DFT results

## hexagonal PtSn (10-11) contact on cubic GaN (100)
r2SCAN+rVV10 with HSE06 band edges results
remark: this method failed a lab check: a barrier's change between two metals on one substrate
E_c − E_F at the interface: 1.48 eV
E_F − E_v at the interface: 1.52 eV

## VCo4Ga3 (I4/mmm)
r²SCAN results
in-plane strain for the best match to the MgO(001) substrate without symmetry breaking: 3.3 %
minimum matching area on MgO(001) within 2% lattice mismatch: 80 Å²
ε_misfit for the best simple lattice match to MgO(001) without symmetry breaking: 3.3 %
misfit strain for the best simple lattice match to MgO(001): 3.3 %

## fcc Al (111) contact on trigonal Se (10-10)
r2SCAN+rVV10 with HSE06 band edges results
remark: this method failed a lab check: a barrier's change between two metals on one substrate
E_c − E_F at the interface: 1.01 eV
E_F − E_v at the interface: 0.568 eV
measured: Al on Se (amorphous): Schottky barrier for electrons 0.95 eV (internal photoemission), Schottky barrier for holes 1.4 eV (internal photoemission)

## cubic Si (111) with a trigonal MgBr2 (0001) overlayer
r2SCAN+rVV10 results
d_min (film–substrate): 3.76 angstrom

## rock-salt PaAs (100) contact on zinc-blende BeTe (100)
r2SCAN+rVV10 with HSE06 band edges results
remark: this method failed a lab check: a barrier's change between two metals on one substrate
E_c − E_F at the interface: 1.46 eV
E_F − E_v at the interface: 0.924 eV

## tetragonal PdSe (001) with a tetragonal V3B2 (100) overlayer
r2SCAN+rVV10 results
remark: this method failed a lab check: work of separation
ideal work of separation (W_sep): 3.77 J/m²

## Ir (110)/1L-α-In2Se3 (octahedral In down) junction
r2SCAN+rVV10 results
remark: the sheet didn't stay whole
unrelaxed work of separation W_sep: 2.72 J/m²
vertical separation d_z at the interface: 2.11 angstrom
contact work function: 4.94 eV
E_vac(with sheet) − E_vac(without sheet): -0.766 eV

## Fm-3m TiN(100) on Pnnm FeAs2(101)
r2SCAN+rVV10 with HSE06 band edges results
remark: this method failed a lab check: a barrier's change between two metals on one substrate
E_c − E_F at the interface: 0.471 eV
E_F − E_v at the interface: 0.853 eV

## mullite-type Bi2Al4O9 (010) with a trigonal Si3N4 (10-10) overlayer
r2SCAN+rVV10 results
ideal work of separation (W_sep): 2.44 J/m²
d_min (film–substrate): 1.58 angstrom
interface dipole Δ: 0.902 eV

## Fm-3m SnF3(100) on P-43m Cu3TaTe4(100)
r2SCAN+rVV10 results
ideal work of separation (W_sep): 0.391 J/m²
d_min (film–substrate): 2.10 angstrom
interface dipole Δ: 0.309 eV

## trigonal Cs2PtC2 (10-10)/cubic CeO2 (110) junction
r2SCAN+rVV10 with HSE06 band edges results
band offset VBM(film) − VBM(substrate): 2.66 eV
band offset CBM(film) − CBM(substrate): 0.700 eV

## film of W (110) on YOF (0001) (rhombohedral oxyfluoride type)
r2SCAN+rVV10 results
film–substrate separation: 2.25 angstrom

## cubic TaIr3 (110) with a body-centered tetragonal In (001) overlayer, lattice match 4
r2SCAN+rVV10 results
ideal work of separation (W_sep): 3.64 J/m²
d_min (film–substrate): 2.67 angstrom
contact potential difference Φ(film) − Φ(substrate): -0.557 eV

## P-3m1 Er2O2Se(0001) on P42/mnm SnO2(110), fit 3
r2SCAN+rVV10 with HSE06 band edges results
remark: 4f levels left out
band offset VBM(film) − VBM(substrate): 3.04 eV
band offset CBM(film) − CBM(substrate): 3.16 eV

## cubic TiN (100) with an orthorhombic Nb3B4 (001) overlayer
r2SCAN+rVV10 results
ideal work of separation (W_sep): 2.48 J/m²
d_min (film–substrate): 2.28 angstrom
contact potential difference Φ(film) − Φ(substrate): 1.40 eV

## cubic GaAs (110) with a rhombohedral CaCN2 (11-20) overlayer
r2SCAN+rVV10 results
ideal work of separation (W_sep): 0.860 J/m²
d_min (film–substrate): 2.04 angstrom
interface dipole Δ: -1.97 eV

## junction between Ga0.75In0.25Sb and InSb0.6875P0.3125, coherently strained to (001)-oriented Ga0.75In0.25Sb
HSE06 with spin–orbit coupling results
band offset VBM(first layer) − VBM(second layer): 0.0765 eV
computed band gap E_g of the first layer: 0.320 eV

## cubic LaSe (100) with a hexagonal Ru2B3 (10-11) overlayer, lattice match 2
r2SCAN+rVV10 results
ideal work of separation (W_sep): 2.48 J/m²
d_min (film–substrate): 2.46 angstrom
contact potential difference Φ(film) − Φ(substrate): 2.60 eV

## α-Bi2Ti4O11 (20-1) with a trigonal HfSe2 (0001) overlayer
r2SCAN+rVV10 results
ideal work of separation (W_sep): 0.267 J/m²
d_min (film–substrate): 3.09 angstrom
interface dipole Δ: -0.175 eV

## Co3Ni (Pm-3m)
r²SCAN results
heat of formation: -0.01 eV/atom

## PtTeS on ZrSe2
r2SCAN+rVV10 results
binding energy per unit area: 14.9 meV/Å^2
interfacial distance: 3.26 angstrom
interface dipole Δ: 0.103 eV

## tetragonal ZrO2 (101)/trigonal HfS2 (0001) junction
r2SCAN+rVV10 with HSE06 band edges results
band offset VBM(film) − VBM(substrate): -0.769 eV
band offset CBM(film) − CBM(substrate): 3.08 eV

## ordered Ba0.5Ca0.5I2 (P2/c)
r2SCAN+rVV10 results
computed band-gap energy: 4.14 eV

## Fm-3m BaS(100) on Imma Ca3GeO(100)
r2SCAN+rVV10 results
ideal work of separation (W_sep): 0.630 J/m²
d_min (film–substrate): 2.79 angstrom
interface dipole Δ: -0.362 eV

## P21/c La2SiO5(100) on Fd-3m Gd2Ti2O7(100), fit 2
r2SCAN+rVV10 with HSE06 band edges results
remark: 4f levels left out
band offset VBM(film) − VBM(substrate): 0.334 eV
band offset CBM(film) − CBM(substrate): 2.08 eV

## TiW3N4 (Pm-3m), (310) surface
r²SCAN results
remark: perhaps lowered by a distortion
E_surf: 0.41 J/m²

## La2(CN2)3 (C2/m)
r²SCAN results
magnetic moment: 0.00 Bohr magnetons per atom

## tetragonal TlAlF4 (001) with a trigonal Ta2C (0001) overlayer
r2SCAN+rVV10 results
d_min (film–substrate): 2.79 angstrom
interface dipole Δ: 1.21 eV

## P42/nmc HfO2(001) on Pnma CaSnO3(010)
r2SCAN+rVV10 with HSE06 band edges results
band offset VBM(film) − VBM(substrate): -0.0340 eV
band offset CBM(film) − CBM(substrate): 2.06 eV

## Sc5In2Si (I4/mcm)
r²SCAN results
remark: the magnetic order is undecided
highest magnetic moment on any atom: 0.19 Bohr magnetons
J_s: 0.04 T
abs(P(E_F)): 12 %

## monoclinic TaON (100) with a trigonal Ge2Sb2Te5 (0001) overlayer
r2SCAN+rVV10 results
ideal work of separation (W_sep): 0.304 J/m²
d_min (film–substrate): 2.97 angstrom
interface dipole Δ: -0.508 eV

## rhombohedral AlF3 (10-14)/cubic ZnSe (110) junction
r2SCAN+rVV10 with HSE06 band edges results
band offset VBM(film) − VBM(substrate): -6.24 eV
band offset CBM(film) − CBM(substrate): 2.17 eV